Computed values

Task: estimate the r²SCAN result for Zr$_4$MoC$_5$ (space group R-3m) (uniaxially strained by +1.6% along [0001]).
Answer: density of states within about 0.2 eV of the Fermi energy 0.213 states/eV per atom, energy difference ΔE with respect to the unstrained lattice 3.886 meV/atom and applied uniaxial stress (σ > 0 for tension) 6.506 GPa

Task: estimate the GGA-PBE result for NbNiGe$_2$Si$_2$ (space group C2) (20 GPa).
Answer: density of states within about 0.2 eV of the Fermi energy 0.623 states/eV per atom

Q: What does GGA-PBEsol give for PtAl (space group Pm-3m) (constrained to the CoAl lattice)?
A: The density of states within about 0.2 eV of the Fermi energy is 0.293 states/eV per atom and the Fermi-surface average of v$_F$ is 10.50 10⁵ m/s.

Task: estimate the r2SCAN+rVV10 result for Sr$_2$TaSnO$_6$ (space group P4/mmm) (2.5 GPa).
Answer: density of states within about 0.2 eV of the Fermi energy 0.150 states/eV per atom

Task: estimate the RPBE result for MnFePdPt (space group Pmm2) (remark: not the ground state).
Answer: density of states within about 0.2 eV of the Fermi energy 0.770 states/eV per atom, Fermi-surface average of v$_F$ 3.567 10⁵ m/s, spin polarization near E$_F$ -59.51 % and max. atomic spin moment m$_s$ 3.830 μB

Task: estimate the GGA-PBEsol result for NiAg$_2$Cu$_4$ (space group I4mm).
Answer: density of states within about 0.2 eV of the Fermi energy 0.360 states/eV per atom

Q: What does r²SCAN give for NaGa$_4$ (space group I4/mmm)?
A: The density of states within about 0.2 eV of the Fermi energy is 0.188 states/eV per atom.

Q: What does PBE+D3(BJ) give for ordered MnSe$_{0.25}$Te$_{0.75}$ (space group P4mm) (remark: not the ground state)?
A: The density of states within about 0.2 eV of the Fermi energy is 0.739 states/eV per atom, the spin polarization near E$_F$ is 46.61 % and the max. atomic spin moment m$_s$ is 1.677 μB.

Q: What does RPBE give for BaMgBiCl (space group P4/nmm) (at 0.5 GPa)?
A: The density of states within about 0.2 eV of the Fermi energy is 0.234 states/eV per atom.

Task: estimate the PBE+SOC result for HfTiMoN$_3$ (space group P3m1).
Answer: density of states within about 0.2 eV of the Fermi energy 0.531 states/eV per atom

Task: estimate the GGA-PBEsol result for a nanosheet of TiVHfS$_6$.
Answer: density of states within about 0.2 eV of the Fermi energy 0.477 states/eV per atom, spin polarization near E$_F$ 52.54 % and max. atomic spin moment m$_s$ 0.642 μB

Q: What does LDA give for SrHf5 (space group P2/m) (+0.75% uniaxial strain along [010])?
A: The density of states within about 0.2 eV of the Fermi energy is 1.260 states/eV per atom.

Q: What does r2SCAN+rVV10 give for ordered TiSe$_{1.5}$S$_{0.5}$ (space group Cm)?
A: The density of states within about 0.2 eV of the Fermi energy is 0.142 states/eV per atom.

Q: What does PBE+D4 give for AuZn (space group R-3m)?
A: The density of states within about 0.2 eV of the Fermi energy is 0.303 states/eV per atom and the Fermi-surface average of v$_F$ is 10.86 10⁵ m/s.

Task: estimate the r2SCAN+rVV10 result for AuBiSe$_4$ (space group P2/m).
Answer: density of states within about 0.2 eV of the Fermi energy 0.132 states/eV per atom

Q: What does LDA give for Al$_2$NAs (space group Pmn2$_1$)?
A: The density of states within about 0.2 eV of the Fermi energy is 0.085 states/eV per atom.

Task: estimate the GGA-PBE result for Fe7Ni (space group C2/m) (-0.8% uniaxial strain along [100]).
Answer: density of states within about 0.2 eV of the Fermi energy 0.896 states/eV per atom, spin polarization near E$_F$ -0.92 %, max. atomic spin moment m$_s$ 2.538 μB, energy difference ΔE with respect to the unstrained lattice 0.704 meV/atom and applied uniaxial stress (σ > 0 for tension) -2.174 GPa

Task: estimate the GGA-PBE result for BaSrZrRuO$_6$ (space group Pmmm).
Answer: density of states within about 0.2 eV of the Fermi energy 0.237 states/eV per atom, spin polarization near E$_F$ -65.10 % and max. atomic spin moment m$_s$ 1.378 μB

Q: What does LDA give for ZrMoTe$_4$ (space group P-6m2) (+4.5% (0001) biaxial strain, out-of-plane dimension fixed) (remark: doubtful)?
A: The density of states within about 0.2 eV of the Fermi energy is 0.323 states/eV per atom.

Task: estimate the r²SCAN result for NiAl (nickel monoaluminide) (space group Pm-3m) (constrained to the PdAl lattice).
Answer: density of states within about 0.2 eV of the Fermi energy 0.483 states/eV per atom, Fermi-surface average of v$_F$ 6.802 10⁵ m/s and max. atomic spin moment m$_s$ 0.000 μB

Q: What does GGA-PBE give for CuMgS$_2$ (space group P-4m2)?
A: The density of states within about 0.2 eV of the Fermi energy is 0.812 states/eV per atom and the Fermi-surface average of v$_F$ is 2.513 10⁵ m/s.

Q: What does r²SCAN give for Co$_3$Cu$_3$Sn$_2$ (space group R-3m)?
A: The density of states within about 0.2 eV of the Fermi energy is 0.490 states/eV per atom, the spin polarization near E$_F$ is -41.55 % and the max. atomic spin moment m$_s$ is 1.822 μB.

Q: What does PW91 give for Cd$_2$HgBr$_3$I$_3$ (space group I-4m2) (1 GPa) (remark: doubtful)?
A: The density of states within about 0.2 eV of the Fermi energy is 0.037 states/eV per atom.

Task: estimate the GGA-PBE result for RuCuNb2 (space group P4/mmm).
Answer: density of states within about 0.2 eV of the Fermi energy 0.790 states/eV per atom and Fermi-surface average of v$_F$ 3.319 10⁵ m/s